Simulation summary

[GGA-PBE] ordered Ge2.5Si0.5N4 (Pm), Ga_Ge (site 1 of 5), 1 in 10: ΔE_sub = 0.75 eV